Calculated properties

formula, symmetry, case, functional, remark, result
Ca2BiSbO6, R3, "lead atom occupying a bismuth lattice site, 1/4 substitution", DFT (r2SCAN), -, unit-cell edge length a 5.735 Å; lattice parameter c 14.94 Å; mean dopant–neighbour distance over the 6 closest atoms 2.391 Å; ΔV/V (per-atom volumes) -0.166 %
HfNi3Zn2, P-3m1, "copper atom occupying a zinc lattice site (next to 3 Hf, 8 Ni and 3 Zn), 1/12 substitution", AM05, doubtful: it includes the strain energy of another functional's geometry, substitutional energy 0.41 eV
Ni8InAu3Zn4, Immm, -, DFT (r2SCAN), -, volume 13.0 Å³ per atom
CsCl-type TaRu, -, -, r2SCAN-L, -, electronic DOS in a window of about ±0.4 eV centered on the Fermi energy 1.367 states/eV per atom